{"formula": "low-density a-InGaZnO4 model with ρ = 5.53 g·cm⁻³", "case": "Zn atom (neighbours O at 1.86, 1.88 and 1.89 Å; nearest metal Ga at 2.94 Å; 3.48 Å from the defect) at interstitial H (charge +1; as a hydroxyl; nearest metals Ga at 2.4 Å, In at 2.7 Å, Ga at 2.8 Å, Zn at 2.9 Å and In at 3.5 Å)", "xc": "HSE06 ΔSCF on r2SCAN geometries", "remark": "not checked against measurements; a learned potential made the glass; without the cell's charged background, about 0.2 eV higher per unit of positive charge", "Zn 2p core-level binding energy shift relative to the Zn average in the defect-free film [eV]": 0.49}